DFT results

| crystal | symmetry | functional | reflectivity at 450 nm [%] | reflectivity at 550 nm [%] | reflectivity at 633 nm [%] | reflectivity at 650 nm [%] |
|---|---|---|---|---|---|---|
| Zr10Zn3Bi3 | P-62m | r2SCAN | 42 | 50 | 53 | 54 |
| Y2Zn3Al | Fmmm | r2SCAN | 30 | 50 | 58 | 59 |
| Ba3Zn3Si2 | Cmcm | r2SCAN | 38 | 43 | 46 | 47 |
| Ca2PdSi | P21/m | r2SCAN | 39 | 50 | 52 | 53 |
| VRh2Pt | Ama2 | r2SCAN | 72 | 73 | 71 | 69 |
| Pt3Ge2 | Cmcm | r2SCAN | 49 | 52 | 57 | 57 |
| CuPd2O4 | Fd-3m | r2SCAN+U | 35 | 58 | 53 | 52 |
| Sc3Rh2Ge4 | C2/m | r2SCAN | 50 | 50 | 51 | 51 |
| MgIn4Sn | C2/c | r2SCAN | 87 | 87 | 87 | 87 |
| RuBi4 | P4/nbm | r2SCAN+rVV10 | 61 | 56 | 56 | 56 |
| AgSbSe2 | R-3m | r2SCAN | 66 | 60 | 62 | 63 |
| PrNi2Ge2 | I4/mmm | r2SCAN | 40 | 37 | 38 | 38 |
| Sc4IrZn2Ga | R-3m | r2SCAN | 42 | 47 | 49 | 50 |
| La3Pd7As4 | C2/m | r2SCAN | 46 | 44 | 48 | 48 |
| HfNiPdPt | Pmmm | r2SCAN | 61 | 60 | 61 | 62 |
| TiNi9In2 | P4/mmm | r2SCAN | 59 | 62 | 68 | 69 |
| SrPd3As | P4/nmm | r2SCAN | 44 | 50 | 49 | 48 |
| SrZrRh | P4/nmm | r2SCAN | 46 | 40 | 45 | 47 |
| BaIr3Si2 | P6/mmm | r2SCAN | 53 | 59 | 61 | 61 |
| RhIr5B4 | C2/m | r2SCAN | 45 | 54 | 57 | 57 |
| Y2Ag2In | P4/mbm | r2SCAN | 49 | 47 | 54 | 55 |
| SrLaB12 | P4/mmm | r2SCAN | 29 | 26 | 18 | 16 |
| Sc2NiAuC | P4/mmm | r2SCAN | 42 | 49 | 45 | 45 |
| Sr2MgCu2 | P4/mbm | r2SCAN | 50 | 68 | 74 | 74 |